DFT results

[MACE-MPA-0 (machine-learned potential)] In3GaAs4 (R3m), +1.6% biaxial strain in the (0001) plane, other dimensions held: elastic strain energy = 5.452 meV atom⁻¹, average of the two in-plane principal stresses (tension taken as positive) = 1.864 GPa
[optB88-vdW] WPCl (P-6m2), on the lattice of WPBr: electronic density of states near the Fermi level (within about 0.2 eV) = 0.894 states/eV per atom